Computed values

We ran rev-vdW-DF2 on the band of the Si-H stretch of SiH bonded to Ge and two Si (one mode per cell) at the reacting site after the step SiH2Cl* → SiH* + HCl(g) (at two bonded surface atoms (Ge-SiH2Cl and Ge-H)) on otherwise H-covered Si(110) (1.3 nm² cell) (remark: the product may have lower forms) and found that its harmonic wavenumber is 2064 cm-1.

We ran PBE0-D3(BJ) on gaseous TeH (remark: spin-orbit coupling is treated only roughly) and found that its Te-H distance (centre to ligand) is 1.659 Å, its intrinsic atomic orbital charge on the central Te is 0.00 e and its Bader charge on the central Te is 0.21 e.

We ran G₀W₀@r2SCAN + r2SCAN relaxation energies on Ir substituting for Ti (Ir_Ti) in anatase titanium(IV) oxide [I4_1/amd] (remark: spin-orbit coupling matters here, and is left out; less sure for a partly filled d or f shell; the host's gap is unsure; a doubtful quasiparticle; not converged with the cell's size; not checked against measurements) and found that its transition level above valence band (0/-1) is 2.58 eV.

When the gas-phase DEA channel B(SiH3)3 + e⁻ → B(SiH3)2 + SiH3⁻ is calculated with ωB97M-V//ωB97X-D3(BJ) (remark: not checked against measurements), the thermochemical threshold energy at 0 K is 2.07 eV.

When CCHC(ads) → CHC(ads) + C(ads) on Ni(111) is calculated with harmonic transition-state theory on r2SCAN+rVV10//rev-vdW-DF2 (remark: the same calculation in rev-vdW-DF2 missed its lab check on barriers), the log10 of the forward rate constant in s⁻¹ (200 °C) is 1.1, the log10 of the forward rate constant in s⁻¹ (300 °C) is 3.3, the log10 of the forward rate constant in s⁻¹ (400 °C) is 4.8 and the log10 of the backward rate constant in s⁻¹ (300 °C, per site at unit coverages) is 4.5.

When an In atom (bonded to 5 O; 3.35 Å from the defect) at an O vacancy (charge 0; the missing O was bonded to 2 Ga and 1 Zn; nearest metals Zn at 1.6 Å, Ga at 1.8 Å, Ga at 1.8 Å, Zn at 3.2 Å and In at 3.4 Å) in amorphous InGaZnO4 (cooled at 270 K/ps) is calculated with HSE06 on r2SCAN geometries (remark: such values missed their lab check, which had only other elements; a learned potential made the glass), the quadrupole coupling C_Q of ¹¹⁵In is 200 MHz.

We ran HSE06 (partly with r2SCAN force constants) + T-matrix and Boltzmann transport on Si substituting for P (Si_P) in zinc-blende indium monophosphide (defects of charge -1 at 1 × 10²⁰ cm⁻³, no scattering by free electrons or holes) (remark: the same calculation in r2SCAN missed its lab check on dopants that give free carriers; the defect's scattering is probably a little low; the change in the bonds probably reaches beyond the atoms calculated) and found that its lattice thermal conductivity at 300 K (with only the defect's force-constant change) is 55.5 W/(m K).

We ran HSE06 on r2SCAN+rVV10 geometries on w-Al0.75Sc0.25N:Ga with Ga at 33.3% of cation sites (zero stress, single Al20Ga16Sc12N48 SQS, homogeneous polarization switching via the nonpolar h-BN-like phase) and found that its computed band gap (at the transition state) is 3.27 eV.

We ran r²SCAN on Bi substituting for Si (Bi_Si) in beta-trisilicon tetranitride [P6_3/m] (energetically preferred configuration in each charge state) (remark: the supercell may bias an open shell's anisotropy; not checked against measurements) and found that its slope of the formation energy with tensile biaxial strain in the (001) plane (charge -2, Fermi level at the valence band top) is -424 meV/%, its slope of the formation energy with tensile strain under uniaxial stress along [100] (charge -2, Fermi level at the valence band top, minimum over orientations) is -275 meV/% and its slope of the formation energy with tensile strain under uniaxial stress along [100] (charge -2, Fermi level at the valence band top, maximum over orientations) is -4 meV/%.

We ran r2SCAN+rVV10 on the band of the symmetric N-H stretch of weakly hydrogen-bonded NH2 bonded to Si (the higher in wavenumber of 2 such; 2 modes per cell) at the reacting site before the step N-H* + Hf(NEtMe)4 → N-Hf(NEtMe)3* + HNEtMe on α-cristobalite SiO2(101) surface with 4.9 NH2/nm² (cell area 1.6 nm²) (remark: such values missed their lab check in r2SCAN+rVV10; one of several forms of this termination; rough for a hydrogen-bonded group) and found that its anharmonic wavenumber (Morse estimate) is 3296 cm-1.

When an isolated pair of neutral Kr and Ta atoms (lowest electronic state found, head-on collision, by centre-of-mass energy) is calculated with scalar-relativistic PBE0 (remark: not checked against measurements), the distance of closest approach (at 300 eV) is 0.928 Å, the distance of closest approach (at 1000 eV) is 0.683 Å and the distance of closest approach (at 3000 eV) is 0.505 Å.

When vacancy-assisted Ni migration in elemental ruthenium [P6_3/mmc] (replacing ruthenium, with a ruthenium-site vacancy as its partner) is calculated with optB86b-vdW on r2SCAN geometries (remark: not checked against measurements), the migration barrier (in all three dimensions) is 2.02 eV, the top of the highest hop in which the guest moves (above the lowest guest-vacancy pair) is 1.68 eV and the solute-vacancy binding energy (positive if they attract) is 0.14 eV.

When Li/Ga co-substituted wurtzite ZnO with cation-site fractions of 8.33% Li and 8.33% Ga (zero stress, single Zn40Li4Ga4O48 SQS, homogeneous polarization switching via the nonpolar h-BN-like phase) is calculated with r2SCAN+rVV10, the volume per cation site (at the transition state) is 22.11 Å³, the c/a ratio (at the transition state) is 1.305 and the computed band gap (at the transition state) is 1.28 eV.

When an O atom (bonded to 1 Ga and 3 Zn; 2.84 Å from the defect) at an O vacancy holding two H (charge 0; as two H on metals; the missing O was bonded to 2 Ga and 1 Zn; nearest metals Ga at 1.7 Å, Zn at 1.9 Å, Ga at 2.9 Å, Zn at 3.4 Å and Zn at 3.6 Å) in amorphous GaZnO_x (Ga/Zn = 1/5) is calculated with LAK on r2SCAN geometries (remark: such values missed their lab check; a learned potential made the glass; includes a lasting rearrangement of the glass), the quadrupole coupling C_Q of ¹⁷O is 2.55 MHz.

When the ligand transfer O* + MoF6 → O-MoF5* + F*, which hands F to a top Ga atom (originally bonded to 3 O) on bare (010) face of beta-phase Ga2O3 (1.37 nm² surface cell) is calculated with RPBE//r2SCAN+rVV10 (remark: not checked against measurements; other bonds change too; the surface is metastable, as it has a lower form), the reaction energy (from the separated reactants to the product, at the best site found) is -1.46 eV.

When the reaction RuO4 → RuO3* + O* at a full inhibitor layer of isopropanol (bound by iPrOH → C3H7O* + ½ H2; 5.0 per nm²) on bare TiN(100) surface (1.78 nm² supercell, gas pressure 10 Pa) is calculated with transition-state theory on optB88-vdW//r2SCAN+rVV10 (remark: not checked against measurements; from a constrained structure, not a true saddle; its electronic state is in doubt; other bonds change too; the product can fall back, so it assumes a further step that takes 1 s; with estimated vibrations), the log10 of the net rate per site in s⁻¹, ignoring competing reactions (150 °C) is -6.9, the log10 of the net rate per site in s⁻¹, ignoring competing reactions (250 °C) is -5.4 and the log10 of the net rate per site in s⁻¹, ignoring competing reactions (350 °C) is -4.4.

When a vacancy of Zr in HfZrO4 [Pc] (an ordered alloy, in its lowest form at each charge) is calculated with r²SCAN (remark: not checked against measurements), the lowest principal value of the elastic dipole (positive if it expands the crystal) (charge -4, Fermi level at the valence band top) is 3.5 eV, the middle principal value of the elastic dipole (positive if it expands the crystal) (charge -4, Fermi level at the valence band top) is 17.7 eV and the highest principal value of the elastic dipole (positive if it expands the crystal) (charge -4, Fermi level at the valence band top) is 19.3 eV.

We ran PBEsol on Nb substituting for Cu (Nb_Cu) in theta-copper dialuminide (remark: not checked against measurements) and found that its change in formation energy at a hydrostatic volume change of -1.5% is 146 meV, its change in formation energy at a hydrostatic volume change of +1.5% is -139 meV, its change in formation energy at -2% biaxial strain in the (001) plane is 244 meV, its change in formation energy at +2% biaxial strain in the (001) plane is -229 meV, its change in formation energy at -1% strain under uniaxial stress along [100] is 35 meV and its change in formation energy at +1% strain under uniaxial stress along [100] is -38 meV.

We ran PBEsol on Y-substituted rutile TiO2 (8-f.u. supercell, 2 Y_Ti, 1 oxygen vacancy) (monodomain (110) epilayer, -2% biaxial strain, most stable arrangement identified, sp. gr. Cm, ideal rutile crystal axes a ≤ b, constant-strain conditions at 0 K) (remark: the same calculation in r2SCAN+rVV10 missed its lab check; for one orientation of the dopants; the cell is polar, so this may be a frozen ferroelectric's response; its symmetry isn't settled; undoped rutile TiO2 comes out much too soft) and found that its lower bound on the mean static permittivity is 31, its static permittivity normal to the film is 16.1, its static permittivity along a is 30.6, its static permittivity along b is 23.0 and its lower bound on the static permittivity along c is 42.0.

We ran r2SCAN with HSE06 band edges on the O interstitial (O_i) in Al7BN8 [Cm] (alloy with ordered site occupancies, growth conditions best suited to forming the defect, μ_O − μ_O(elemental) = -4.03 eV) (remark: a lower state may be missing; the host itself is unstable; the chemical potentials are unsure; the guest may have taken a host atom's site; not checked against measurements) and found that its formation energy with Fermi level at valence band top (charge +2) is -0.08 eV, its formation energy with Fermi level at valence band top (charge +1) is 0.66 eV, its formation energy with Fermi level at valence band top (charge 0) is 2.56 eV and its formation energy with Fermi level in mid gap is 2.56 eV.

We ran r²SCAN on F on Al's site in RhAl [Pm-3m] and found that its relaxation volume (216-site supercell) is -1.6 Å³, its distance from the defect atom to the nearest Rh atom is 2.64 Å and its Bader charge of the F defect atom is -0.74 e.

When the gas-phase reaction NbEt5 + H2O → NbEt4(OH) + C2H6 is calculated with transition-state theory on ωB97M-V//PBE0-D3(BJ) (remark: not checked against measurements; the barrier from the reactants' complex may be much higher), the log10 of the rate per molecule in s⁻¹ under 100 Pa of the co-reactant (200 °C) is -0.6, the log10 of the rate per molecule in s⁻¹ under 100 Pa of the co-reactant (300 °C) is -0.1 and the log10 of the rate per molecule in s⁻¹ under 100 Pa of the co-reactant (400 °C) is 0.2.

When a surface Hf atom (bonded to 6 O, and to N of the adsorbate; 1.7 Å below the adsorbate-free surface's top heavy atom; one of 2 alike) beside intact adsorbed Hf(NMe2)4 on hydroxylated monoclinic HfO2(-111), with 2.3 terminal OH and 2.3 bridging OH per nm² (coverage 0.76 per nm²) is calculated with HSE06 ΔSCF on r2SCAN+rVV10 geometries (remark: its lab check passed, but had no case like this; its calibration, in a metal, may not carry over; at best metastable, as a reacted form is lower; less sure for a transition metal in a compound), the core-level Hf 4f7/2 binding energy (from the vacuum level of the adsorbate-free surface, calibrated to one measured line) is 21.28 eV.

When gaseous HfCp2F (name: bis(cyclopentadienyl)fluorohafnium) is calculated with ωB97M-V//ωB97X-D3(BJ) (remark: not checked against measurements), the vertical ionization energy is 5.83 eV, the adiabatic ionization energy is 5.78 eV, the adiabatic electron affinity is 0.12 eV and the anion vertical detachment energy is 0.21 eV.